DFT results

Task: estimate the r2SCAN+rVV10 result for a surface W atom (bonded to 10 W, and to 2 C and Hf of the adsorbate; 0.3 Å above the adsorbate-free surface's top heavy atom) beside intact adsorbed HfCp(NMe2)3 on bare W(110) (coverage 0.88 per nm²) (remark: partly dissociated, with a bond stretched by over 18%).
Answer: smallest bond length d(W–W) 2.75 Å, longest W-W bond distance 3.29 Å, shortest surface–adsorbate W–C distance 2.17 Å, length of the longest tungsten–carbon bond to the adsorbed species 2.55 Å and length of the W-Hf bond to the adsorbed species 3.23 Å